First-principles data

## orthorhombic Li2HfO3 (Immm, #71)
HSE06 results
computed band gap: 5.68 eV

## NaLi2VSi4O12 (P-1)
r2SCAN results
volume: 11.1 Å³ per atom

## monoclinic ThSiC2 (P2_1/c, #14)
r2SCAN results
volume: 16.8 Å³ per atom

## monoclinic HfGe2F8 (C2/m, #12)
r2SCAN+rVV10 results
hole self-trapping energy: 1.83 eV
depth of the self-trapped hole's level: 4.01 eV

## I-Cu2WS4 (I-42m, #121), neutral sulfur vacancy defect (VS), in the sulfur-rich limit
r2SCAN+rVV10 results
formation energy: 3.41 eV

## orthorhombic Co3Ge2 (Pnma, #62)
r2SCAN results
density: 8.51 g/cm³
energy above competing phases: 53 meV/atom
cohesive energy: 4.42 eV/atom
states at Fermi level: 0.29 per eV per atom

## hexagonal Ti3W4C7 (P6_3/mmc, #194)
r2SCAN, from the Fermi surface results
mean plasma frequency: 2.10 eV

## half-Heusler UPtSn
HSE06 results
computed band gap: 0.66 eV